DFT results

DD-RSH-CAM with spin-orbit coupling predicts that Ca3Nb6O11 (P-3m1) has a calculated band gap of 1.72 eV.
r²SCAN+rVV10 predicts that the (170) surface of SrRhBi2 (Cmcm) has an E_vac − EF of 3.11 eV.
r²SCAN+rVV10 predicts that La2SnTe (C2/c) has a modulus of rigidity of 29 GPa and a Young modulus of 73 GPa.
r2SCAN meta-GGA predicts that ZrVAs (Pnma) has a net magnetization of 0.00 μB/atom.